{"formula": "monoclinic gallium(III) oxide", "case": "tin–zinc complex (SnGa–ZnGa), charge +1, spin 1/2, on the Ga site with 4 O at a mean 1.84 Å and the Ga site with 6 O at a mean 2.00 Å, about Cs symmetry, nucleus: Ga with 6 O at 1.88 to 2.10 Å, 4.36 Å from the atom with the most spin, mean of 2 alike", "xc": "HSE", "remark": "the sign means little, as η is near 1", "quadrupole coupling eQVzz/h of ⁶⁹Ga [MHz]": 16.7, "field-gradient asymmetry η": 0.96}
{"formula": "α-gallium(III) nitride", "case": "beryllium–beryllium complex (BeGa–BeGa), charge -1, spin 1/2, about Cs symmetry, nucleus: Ga with 4 N at 1.95 Å, 5.13 Å from the atom with the most spin", "xc": "PBEsol on HSE06 geometries", "quadrupole coupling eQVzz/h of ⁶⁹Ga [MHz]": -3.64, "net spin on the atom (in its Voronoi cell) [electrons]": 0.003}